DFT results

formula & symmetry & theory & result \\
\hline
C16H8O3 & P-1 & r2SCAN+rVV10 & effective mass of holes at 18° to the bc-plane normal 0.81 m_e; hole effective mass at 15° from the b axis 3.1 m_e \\
Na6TiCl8 & R-3m & r2SCAN+U & valence-band hole effective mass within the ab plane 18 m_e; hole effective mass along [001] 40 m_e \\
Sb2O5 & C2/c & r²SCAN & m* of holes at 6° from the c-axis 2.8 m_e; hole effective mass along the b axis 3.3 m_e; effective mass of holes at 6° to the bc-plane normal 8.4 m_e \\
AlTe & Fmm2 & r2SCAN+rVV10 & hole effective mass along the b axis 0.18 m_e; effective mass of holes in the a direction 1.3 m_e; hole effective mass along [001] 2.7 m_e \\
CeZr7O16 & P1 & r²SCAN & m_h* at 3° from [01−1] 1.6 m_e; effective mass of holes at 10° to the bc-plane normal 2.4 m_e; m_h* at 10° from [011] 21 m_e \\
RbNaAg2Cl4 & I222 & r2SCAN+rVV10 & hole effective mass along the b axis 0.60 m_e; effective mass of holes in the a direction 0.70 m_e; hole effective mass along [001] 1.7 m_e \\
FrK2F3 & P-3m1 & r²SCAN & valence-band hole effective mass within the ab plane 22 m_e; hole effective mass along [001] 17 m_e \\
CsTl2V3F12 & R-3m & r2SCAN+U & valence-band hole effective mass within the ab plane 4.1 m_e \\
Li3Ru2O6 & C2/m & r²SCAN & effective mass of holes in the a direction 3.6 m_e; hole effective mass along the b axis 3.9 m_e \\
SrCa2IrO5 & Immm & r²SCAN & effective mass of holes in the a direction 0.18 m_e; hole effective mass along the b axis 4.1 m_e \\
Cs2CeSe2Cl2 & I4/mmm & r2SCAN+rVV10 & valence-band hole effective mass within the ab plane 0.38 m_e \\
GeO2 & P6_322 & r²SCAN & valence-band hole effective mass within the ab plane 6.3 m_e; hole effective mass along [001] 1.9 m_e \\